Simulation summary

Formula	Space group	Method	Energy relative to the I4mm phase [meV per atom]
ordered PbZr0.5Ti0.5O3	#160	DFT-PBE	1.53